Simulation summary

According to r2SCAN+rVV10, the interchange of one Pa atom and one Pb atom in Pb3Pa2Se8 in No. 12 (charge: 0) has an energy to exchange two nearby atoms of 0.04 eV.

At the r2SCAN+U level, a random solid solution of Zn0.75Ni0.25TiO3 in No. 148 shows a volume of 10.3 Å³ per atom.

At the r2SCAN with HSE06 band edges level, N-site C in Mg2ZnN2 in No. 139 (in equilibrium with the phases into which the crystal would decompose) shows a formation energy with Fermi level at valence band top (charge +3) of 2.35 eV, a formation energy with Fermi level at valence band top (charge +2) of 2.66 eV, a formation energy with Fermi level at valence band top (charge 0) of 4.13 eV and a formation energy with Fermi level at valence band top (charge -1) of 5.25 eV.

At the r2SCAN+rVV10 level, the (11-1) SrGeS3 surface in No. 12 (top layer S, then S and GeS, from the bulk band edges) shows an electron affinity of 3.82 eV.

At the r2SCAN+rVV10 with HSE06 band edges level, Zn on Se's site in MgZnSe2 in I-42d (remark: further charges may be stable) shows a transition level above valence band (0/-1) of 2.83 eV and a transition level below conduction band (0/-1) of 0.23 eV.

According to r2SCAN with HSE06 band edges, a missing O atom in Ge(TeO3)2 in No. 14 (site 4e at 0.19 0.09 0.24) (remark: further charges may be stable) has an emission width at 300 K (electron capture at charge +1) of 0.60 eV.

According to r2SCAN+rVV10 with HSE06 band edges, a missing H atom in C4H5N9Zn in No. 14 (site 4e at 0.15 0.63 0.75, in equilibrium with the phases into which the crystal would decompose) has a formation energy with Fermi level in mid gap of 0.94 eV.

At the r2SCAN with HSE06 band edges level, K on Ba's site in BaHfSi3O9 in P-6c2 (remark: further charges may be stable) shows a zero phonon line (electron capture at charge 0) of 5.15 eV, a relaxation energy (electron capture at charge 0) of 1.48 eV, a mean phonon energy (electron capture at charge 0) of 72 meV, a lower bound on the Huang Rhys factor (electron capture at charge 0) of 20.5, a classical barrier to nonradiative capture (electron capture at charge 0) of 2.28 eV and an emission peak if radiative (electron capture at charge 0) of 3.67 eV.

According to r2SCAN+rVV10 with HSE06 band edges, Al on Be's site in Ag2BeSnSe4 in I-42m (in the growth that favours it most) (remark: further charges may be stable) has a formation energy with Fermi level at valence band top (charge +1) of -0.21 eV.

According to DFT (r2SCAN), the (110) CuAlSeS surface in No. 24 (top layer CuAlSe2, then CuAlS2, from the bulk band edges) has an ionization energy of 5.49 eV.

At the r2SCAN+rVV10 with HSE06 band edges level, Sb-site Cr in SrSb2F12 in No. 2 shows an emission width at 300 K (hole capture at charge -1) of 0.70 eV.

At the hybrid DFT (HSE06) level, Li on Cd's site in CdZnTe2 in I-42d shows a transition level above valence band (0/-1) of 0.05 eV and a transition level below conduction band (0/-1) of 1.83 eV.

According to r2SCAN+rVV10 with HSE06 band edges, W-site Cu in 2H-WSe2 (in the growth that favours it most) has a formation energy with Fermi level in mid gap of 3.12 eV.

At the r2SCAN+rVV10 level, Sb2PoSe2 in No. 160 shows a computed layer band gap of 0.78 eV and a computed layer least direct gap of 1.02 eV.

At the r2SCAN+rVV10 level, the (02-21) Ag3VSe3S surface in No. 160 (top layer 3 Ag, then Se and, on the other side, top layer V, then S) shows a mean surface energy of 0.50 J/m² and a mean tensile surface stress averaged over directions of 0.2 N/m.

At the DFT (r2SCAN) level, the (101) NdNi2As2 surface in No. 139 (top layer As, then Ni) shows a surface energy of 1.10 J/m².

According to DFT (r2SCAN), the (101) anti-ThCr2Si2-type Gd2BiO2 surface (top layer a half layer of Bi, then O) has an outer atoms move out from slab middle (Bi) of -0.72 Å.

According to r2SCAN with HSE06 band edges, a S antisite on the Zn site in wurtzite ZnS has an emission width at 300 K (hole capture at charge -1) of 0.50 eV.

According to hybrid DFT (HSE06), the (0001) surface of Y2AlF9 in P-3m1 (ending in half a plane of F over Y, from the bulk band edges) has an ionization energy of 12.05 eV.

According to r2SCAN+rVV10, the (010) surface of Ge5Te6 in C2/m (ending in half a plane of GeTe2 over Ge) has an outer atoms move out from slab middle (Ge) of -0.58 Å and an outer atoms move out from slab middle (Te) of 0.52 Å.

At the hybrid DFT (HSE06) level, a substitutional Al impurity complexed with a substitutional N impurity in diamond (C) shows a binding energy (positive if they attract) (Fermi level at the valence band's top) of 2.20 eV, a binding energy (positive if they attract) (Fermi level at mid-gap) of 3.13 eV, a binding energy (positive if they attract) (Fermi level at the conduction band's bottom) of 1.31 eV and a binding energy (positive if they attract) (between neutral defects) of 5.69 eV.

According to hybrid DFT (HSE06), the (120) ordered Ba0.8Sr0.2F2 surface in No. 87 (top layer Ba4SrF10, then Ba4SrF10, from the bulk band edges) has an electron affinity of -0.55 eV.

At the r2SCAN with HSE06 band edges level, O-site C in Nb2O2(SO4)3 in No. 33 (site 4a at 0.21 0.47 0.04) shows a transition level above valence band (-1/-2) of 4.53 eV and a transition level below conduction band (-1/-2) of 0.22 eV.

According to hybrid DFT (HSE06), Mg-site B complexed with Mg-site Ti in MgO (remark: B_Mg–Ti_Mg can rearrange into a lower defect; shallow levels aren't counted) has a highest stable charge of 3 e.